Calculated properties

At the r2SCAN level, NbPt3 (space group #221) shows a cell length a of 3.974 angstrom, a ρ_calc of 17.95 g/cc, an avg. NN distance rNN of 2.810 angstrom, a shortest bond length from Nb to its first coordination sphere of 2.810 angstrom and a distance from Nb to its farthest first-shell neighbor of 2.810 angstrom.